Calculated properties

Crystal & Symmetry & Case & Theory & Remark & Result \\
\hline
Ni₅Al₄Si & No. 123 & - & GGA-PBEsol & - & ΔHf -0.64 eV atom⁻¹ \\
Ag₂P₂O₇ & No. 12 & +1.12% shear strain between [001] and [010] & r²SCAN & without LO-TO splitting & top zone-centre optical mode 1111 cm-1 \\
Ta₂Nb₇ & No. 12 & -1% biaxial strain in the (100) plane & HSE12s & - & D(E) averaged from about 0.2 eV below to about 0.2 eV above EF 1.201 states/eV per atom; strain energy per atom 2.071 meV/atom; average of the two in-plane principal stresses (tension taken as positive) -1.674 GPa \\
HfNb₂N & No. 129 & - & TM & - & atomic volume 14.9 Å³ per atom \\